Simulation summary

## wurtzite TeZn, wavelength: 355, thickness: 2000, diameter: 50, bias: 3, gap: HSE06, bands: semilocal
HSE06, with r2SCAN's spin-orbit correction results
theoretical energy gap of the photodiode's absorbing layer: 2.18 eV

## rhombohedral KO2Tm (space group No. 166), wavelength: 213, thickness: 1200, diameter: 40, bias: 3, gap: HSE06, bands: semilocal, hole mobility: 2.5
HSE06, without spin-orbit coupling results
remark: with an input set by hand; 4f levels left out
theoretical energy gap of the photodiode's absorbing layer: 5.66 eV

## rhombohedral Al3BiIn2Sb4 (space group No. 160), wavelength: 980, thickness: 1000, diameter: 20, bias: 1, gap: HSE06, bands: hse06
HSE06, with r2SCAN's spin-orbit correction results
theoretical energy gap of the photodiode's absorbing layer: 0.82 eV

## Se8S (space group C2), wavelength: 580, thickness: 500, diameter: 5, bias: 0, gap: HSE06, bands: semilocal
HSE06, with r2SCAN's spin-orbit correction results
theoretical energy gap of the photodiode's absorbing layer: 1.50 eV

## tetragonal HgMg4Te8Zn3 (space group No. 81), wavelength: 355, thickness: 2000, diameter: 80, bias: 5, gap: HSE06, bands: semilocal
HSE06, with r2SCAN's spin-orbit correction results
theoretical energy gap of the photodiode's absorbing layer: 2.13 eV

## rhombohedral BiCdO3 (space group No. 146), wavelength: 430, thickness: 400, diameter: 20, bias: 0.8, gap: HSE06, bands: semilocal
HSE06, with r2SCAN's spin-orbit correction results
theoretical energy gap of the photodiode's absorbing layer: 1.75 eV

## rhombohedral AgAsO3 (space group No. 148), wavelength: 355, thickness: 2000, diameter: 80, bias: 5, gap: HSE06, bands: semilocal
HSE06, with r2SCAN's spin-orbit correction results
theoretical energy gap of the photodiode's absorbing layer: 2.30 eV

## LiZrPdIn (space group F-43m), wavelength: 850, thickness: 800, diameter: 10, bias: 2.8, gap: HSE06, bands: hse06
HSE06, with r2SCAN's spin-orbit correction results
theoretical energy gap of the photodiode's absorbing layer: 0.83 eV